DFT results

Calculations on the amorphous SiO2/largely crystalline HfO2 stack with an Ba–Po oxide layer, 75% Ba and 25% Po with r²SCAN (remark: a learned potential made the glass) yield an added thickness of 3.170 Å and a per-cation energy referenced to the corresponding crystalline oxide of -1.190 eV. With r²SCAN, we obtain for amorphous SiO2/largely crystalline HfO2 with a layer of Cs oxide at 3.6×10¹⁴ cations/cm² (remark: a learned potential made the glass; this method failed its lab check) an added thickness of 2.045 Å and a per-cation energy referenced to the corresponding crystalline oxide of -2.216 eV.